Computed values

Crystal	Theory	Remark	Effective work function [eV]
crystalline Ta3Lu on an a-HfO2 substrate, with 4.5 O/nm² at the interface	r²SCAN	a learned potential made the glass; this method failed its lab check	3.675
largely disordered CuNb on an a-HfSiO4 substrate, with 7 O/nm² at the interface	r²SCAN	a learned potential made the glass; this method failed its lab check	4.962
crystalline Hf3Lu on an a-ZrO2 substrate, with 2 O/nm² at the interface	r²SCAN	a learned potential made the glass; this method failed its lab check	3.503
Ti3Ni on amorphous HfO2	r²SCAN	a learned potential made the glass; this method failed a lab check: effective work function on HfO₂	3.560
crystalline Nb3TiC4 on amorphous Al2O3 with 4.5 O/nm² between them	r²SCAN	a learned potential made the glass; this method failed its lab check	4.249
largely disordered LuRe on an a-HfO2 substrate, with 4.5 O/nm² at the interface	r²SCAN	a learned potential made the glass; this method failed its lab check	3.372
crystalline HfAlC2 on an a-HfO2 substrate, with 4.5 O/nm² at the interface	r²SCAN	a learned potential made the glass; this method failed its lab check	3.645
MoSi3 on an a-HfO2 substrate	r²SCAN	a learned potential made the glass; this method failed a lab check: effective work function on HfO₂	3.831
largely disordered ScZn on an a-HfSiO4 substrate, with 4.5 O/nm² at the interface	r²SCAN	a learned potential made the glass; this method failed its lab check	3.807
crystalline MoC on an a-HfO2 substrate	r²SCAN	a learned potential made the glass; this method failed its lab check	4.300
crystalline Ir on an a-ZrO2 substrate, with 7 O/nm² at the interface	r²SCAN	a learned potential made the glass; this method failed its lab check	5.894
Ta3Pt on an a-Al2O3 substrate	r²SCAN	a learned potential made the glass; this method failed a lab check: effective work function on HfO₂	3.986
TlZr on an a-HfO2 substrate	r²SCAN	a learned potential made the glass; this method failed a lab check: effective work function on HfO₂	3.728
crystalline MoScN2 on an a-Al2O3 substrate, with 2 O/nm² at the interface	r²SCAN	a learned potential made the glass; this method failed its lab check	5.046
Tl3Ni on an a-ZrO2 substrate	r²SCAN	a learned potential made the glass; this method failed a lab check: effective work function on HfO₂	3.890
crystalline Ti3W on an a-Al2O3 substrate, with 4.5 O/nm² at the interface	r²SCAN	a learned potential made the glass; this method failed its lab check	3.768
crystalline Zr on an a-ZrO2 substrate, with 2 O/nm² at the interface	r²SCAN	a learned potential made the glass; this method failed its lab check	3.504
crystalline Hf3W on an a-Al2O3 substrate, with 7 O/nm² at the interface	r²SCAN	a learned potential made the glass; this method failed its lab check	3.337
crystalline Cr on an a-Al2O3 substrate, with 7 O/nm² at the interface	r²SCAN	a learned potential made the glass; this method failed its lab check	5.417
crystalline HfTa on an a-HfSiO4 substrate, with 7 O/nm² at the interface	r²SCAN	a learned potential made the glass; this method failed its lab check	4.023
Al on an a-ZrO2 substrate	r²SCAN	a learned potential made the glass; this method failed a lab check: effective work function on HfO₂	3.622
AlNi on an a-ZrO2 substrate	r²SCAN	a learned potential made the glass; this method failed a lab check: effective work function on HfO₂	3.889
crystalline Be on an a-HfO2 substrate, with 4.5 O/nm² at the interface	r²SCAN	a learned potential made the glass; this method failed its lab check	3.515
crystalline Hf3WN4 on an a-HfO2 substrate	r²SCAN	a learned potential made the glass; this method failed its lab check	4.389